Simulation summary

SevenNet-l3i5 (machine-learned potential) run on InGaNAs (Cm, no. 8), neutral point defect Oᵢ, 32-atom supercell, referenced to the pure elements finished: formation energy = -1.47 eV
hybrid DFT (HSE06) run on Ta4NbW11 (P-4m2), neutral W vacancy (site 3 of 7), 32-atom cell, from the pure elements (remark: doubtful: it includes the strain energy of another functional's geometry) finished: formation energy = 5.50 eV